[r2SCAN] tetragonal Sr3Sc2O6 in I4/mmm, #139, +4.5% shear strain between [100] and [001]: CBM effective mass = 1.32 m_e
[r2SCAN+D3(BJ)-ATM+SOC] orthorhombic CH4N2O in Pnma, #62: CBM effective mass = 0.91 m_e